H interstitial near the amorphous HfO2/amorphous In2O3 interface, distance to interface 1 = 2.1 Å, in a-HfO2, CN(O) = 1 at q = +1, CN(Hf) = 2 and CN(In) = 1 at q = -1 by HISS (remark: one site in one model; shallow levels aren't counted) => only stable charge state within the gap of amorphous In2O3 1 e